DFT results

tetragonal ZrTi2Co in #123 / r2SCAN / imaginary part of the dielectric constant due to interband transitions at 3 eV 20 / imaginary part of the dielectric constant due to interband transitions at 5 eV 8.9
Zr2P3S in P4mm / r2SCAN / average volume per atom 17.0 A^3/atom
monoclinic arsenic triselenide in #11 / HSE06 / calculated lowest direct bandgap 1.04 eV / calculated band gap with SOC 0.96 eV [lab value: As2Se3 (amorphous): optical gap 1.75 eV (approximate); As2Se3 (phase not stated): smallest direct gap 2.2 eV (single crystal, optical absorption and photoconduction)]
monoclinic Na2Mo2O5(SeO3)2 in #15 / r²SCAN shifted to the HSE06 gap / lowest photon energy with direct absorption coefficient α_dir ≥ 1 μm⁻¹ 4.00 eV / calculated absorption edge offset above E_g 0.08 eV / lowest photon energy with direct absorption coefficient α_dir ≥ 10 μm⁻¹ 4.38 eV / linear absorption coefficient (direct transitions, 589 nm) 0.00 per μm / limiting efficiency of a 0.5-micrometre-thick solar cell based on the direct absorption spectrum 0.0 %
Zr5Fe2Pt in I4/mcm / r2SCAN / Fe-site V_zz -3.46 ×10²¹ V/m² / EFG asymmetry parameter η at the Fe site 0.20
PbAl2Ti2O8 in P-3 / r²SCAN shifted to the HSE06 gap + spin-orbit coupling / real part of the refractive index at 589 nm with the electric field perpendicular to c 1.88 / n_c(589 nm) 1.92
monoclinic Sr2ScNpO6 in #14 / r²SCAN+U / average Bader charge of Sr 1.62 e / average Bader charge of Sc 2.10 e / average Bader charge of Np 2.63 e / average Bader charge of O -1.33 e
cubic KBaAmWO6 in #216 / r2SCAN / size of the spin moment per americium atom with spin-orbit interaction included 5.08 μB / spin contribution to the total magnetic moment with SOC 5.81 μB per formula unit